First-principles data

Q: What does hybrid DFT (HSE06) give for AlRhF6 (#148) (remark: doubtful: it includes the strain energy of another functional's geometry)?
A: The RhF3–AlF3 mixing energy (R-3c endmembers as reference) is 26.75 meV atom⁻¹.